Computed values

According to r2SCAN+rVV10, Pu<sub>3</sub>PbRb<sub>3</sub>S<sub>8</sub> in R-3m, No. 166 has a mean Rb Bader volume of 28.8 Å3, a mean Pb Bader volume of 24.4 Å3, a mean Pu Bader volume of 19.6 Å3 and a mean S Bader volume of 32.9 Å3. According to r2SCAN+rVV10, CuGdSrTe<sub>2</sub>Se in Cmcm, No. 63 has an electron effective mass m* of 0.54 m₀. At the DFT-r2SCAN level, RhCoGe<sub>2</sub> in Pmc2<sub>1</sub>, No. 26 shows a G-modulus of 86.4 GPa, a Young's modulus of 220 GPa, a Poisson's coefficient ν of 0.27, a crystallographic density D<sub>x</sub> of 9.08 g cm⁻³, a bulk modulus B of 155 GPa and an elastic anisotropy (universal index) of 0.63. At the DFT-r2SCAN level, CrRuGa in I4mm shows a chromium 3d occupation number per atom of 5.0, an occupied Cr 3d band centre relative to E<sub>F</sub> of -2.15 eV, a ruthenium 4d occupation number per atom of 7.4, an occupied Ru 4d band centre relative to E<sub>F</sub> of -2.64 eV, a gallium 4s occupation number per atom of 1.0 and an occupied Ga 4s band centre relative to E<sub>F</sub> of -7.55 eV.